formula & system & theory & Os Mössbauer isomer shift with respect to the ¹⁸⁹Ir source [mm/s] \\
\hline
MoSi2-type OsAl2 & 189Os Mössbauer spectrum & r2SCAN meta-GGA & 0.52 \\